Calculated properties

Formula, Symmetry, Case, Functional, Surface energy per unit area [J/m2]
Sc3RhNi2 (110), #123, 6.6 Å thick, r2SCAN, 1.57
CoPt (001), #141, 9.4 Å thick, EAM (force field), 2.55